First-principles data

Crystal; System; Method; Remark; 0 K thermochemical threshold energy [eV]
dissociative electron ionisation of an isolated GaHBr molecule into GaH⁺, atomic bromine and 2 outgoing electrons; -; r2SCAN-D4//ωB97X-D3(BJ); not checked against measurements; 11.00
gas-phase dissociative electron attachment e⁻ + ZnPh → Zn + Ph⁻; -; B2GP-PLYP-D3(BJ)//ωB97X-D3(BJ); not checked against measurements; 0.06
gas-phase ion-pair formation e⁻ + iPr-fmd → CH3CHNCHNCH(CH3)2⁺ + CH3⁻ + e⁻; parent molecule: the neutral radical of the N,N'-diisopropylformamidinato ligand; ωB97M-V//ωB97X-D3(BJ); not checked against measurements; 9.45
the gas-phase dissociative electron attachment e⁻ + HfMeCl2 → HfCl2 + CH3⁻; -; CCSD(T)//ωB97X-D3(BJ); "not checked against measurements; spin-contaminated"; 2.98
dissociative electron ionisation of an isolated CCl2I molecule into CClI⁺, atomic chlorine and 2 outgoing electrons; -; PBE0-D3(BJ)//ωB97X-D3(BJ); not checked against measurements; 11.64
gas-phase dissociative electron attachment e⁻ + triaz → (CH3)2CHNNN⁻ + iPr; parent molecule: the neutral radical of the 1,3-diisopropyltriazenido ligand; B2GP-PLYP-D3(BJ)//ωB97X-D3(BJ); not checked against measurements; 0.42
process Rh(O)H2(g) + e⁻ → RhH2(g) + O⁺(g) + 2e⁻; -; r2SCAN-D4//ωB97X-D3(BJ); not checked against measurements; 17.58
gas-phase dissociative ionization e⁻ + VMe → V⁺ + CH3 + 2 e⁻; -; r2SCAN-D4//ωB97X-D3(BJ); not checked against measurements; 9.11
gas-phase reaction e + PtCl2(CO) → CO⁺ + PtCl2 + 2e; -; PBE0-D3(BJ)//ωB97X-D3(BJ); not checked against measurements; 15.72
gas-phase ion-pair formation e⁻ + AlH(nBu) → AlH⁻ + nBu⁺ (rearranged) + e⁻; -; ωB97M-V//ωB97X-D3(BJ); not checked against measurements; 8.54
gas-phase ion-pair formation e⁻ + PMe2(SMe) → PMe(SMe)⁺ + CH3⁻ + e⁻; -; r2SCAN-D4//ωB97X-D3(BJ); not checked against measurements; 9.89
dissociative electron capture by gaseous InF3(C2H4) to form atomic fluorine and InF2(C2H4)⁻ (a loose cluster of fragments); -; r2SCAN-D4//ωB97X-D3(BJ); not checked against measurements; 1.77
gas-phase dissociative electron attachment e⁻ + BH2(NEtMe) → BH2 + NEtMe⁻; -; ωB97M-V//ωB97X-D3(BJ); not checked against measurements; 5.08
dissociative electron ionisation of an isolated PHBr molecule into PH⁺, atomic bromine and 2 outgoing electrons; -; B2GP-PLYP-D3(BJ)//ωB97X-D3(BJ); not checked against measurements; 12.73
the gas-phase dissociative ionization e⁻ + SnH2(tBu) → SnH2 + tBu⁺ + 2 e⁻; -; ωB97M-V//ωB97X-D3(BJ); not checked against measurements; 7.94
gas-phase electron-impact dissociative ionization e + Ge(NH2)3 → Ge(NH2)2⁺ + NH2 + 2e; -; r2SCAN-D4//ωB97X-D3(BJ); not checked against measurements; 9.98
gas-phase dissociative electron attachment e⁻ + Mo(O)MeCl → MoOCl + CH3⁻; -; ωB97M-V//ωB97X-D3(BJ); not checked against measurements; 2.76
the gas-phase dissociative ionization e⁻ + InF3(NCMe) → InF3 + MeCN⁺ + 2 e⁻; NCMe: acetonitrile; PBE0-D3(BJ)//ωB97X-D3(BJ); not checked against measurements; 12.90
gas-phase dissociative ionization e⁻ + Mo(NtBu)H → MoH + NtBu⁺ (rearranged) + 2 e⁻; -; r2SCAN-D4//ωB97X-D3(BJ); not checked against measurements; 9.84
the gas-phase dissociative electron attachment e⁻ + CH3F → CH3 + F⁻; -; ωB97M-V//ωB97X-D3(BJ); not checked against measurements; 1.39
polar dissociation of an isolated MoHCl4 molecule to MoCl4⁺ and H⁻ by electron impact; -; CCSD(T)//ωB97X-D3(BJ); not checked against measurements; 9.41
gas-phase dissociative electron attachment e⁻ + Pd(acac)2 → Pd(acac) + acac⁻; acac: acetylacetonato; r2SCAN-D4//ωB97X-D3(BJ); not checked against measurements; 1.09
gas-phase ion-pair formation e⁻ + SiMeCl3 → SiMeCl2⁺ + Cl⁻ + e⁻; -; PBE0-D3(BJ)//ωB97X-D3(BJ); not checked against measurements; 8.49
dissociative electron attachment to gas-phase RuH(CO)2 yielding Ru(CO)2⁻ + H; -; ωB97M-V//ωB97X-D3(BJ); "not checked against measurements; unsure, as CCSD(T) disagrees"; 1.63
the gas-phase dissociative ionization e⁻ + GaH(NH2) → GaH + NH2⁺ + 2 e⁻; -; ωB97M-V//ωB97X-D3(BJ); not checked against measurements; 13.22
gas-phase dissociative electron attachment e⁻ + AlH3(NEtMe2) → AlH2(NEtMe2) + H⁻; -; ωB97M-V//ωB97X-D3(BJ); not checked against measurements; 3.10
electron-induced heterolytic dissociation Mo(C4H6)(CO)3 → Mo(C4H6)(CO)2⁻ + CO⁺ in the gas phase; ligand: butadiene; PBE0-D3(BJ)//ωB97X-D3(BJ); not checked against measurements; 14.54
gas-phase ion-pair formation e⁻ + MgCl(OEt) → MgCl⁻ + OEt⁺ (rearranged) + e⁻; -; PBE0-D3(BJ)//ωB97X-D3(BJ); not checked against measurements; 8.62
polar dissociation of an isolated CoF(CO)2 molecule to Co(CO)2⁺ and F⁻ by electron impact; -; ωB97M-V//ωB97X-D3(BJ); not checked against measurements; 8.01
dissociative attachment (e + LiH → Li⁻ + H, gas phase); -; CCSD(T)//ωB97X-D3(BJ); not checked against measurements; 1.78
process SrBr2(g) + e⁻ → SrBr(g) + Br⁺(g) + 2e⁻; -; r2SCAN-D4//ωB97X-D3(BJ); not checked against measurements; 16.18
the gas-phase dissociative ionization e⁻ + MoO(NH2) → Mo(NH2) + O⁺ + 2 e⁻; -; B2GP-PLYP-D3(BJ)//ωB97X-D3(BJ); "not checked against measurements; a structure keeps a stray imaginary mode"; 20.40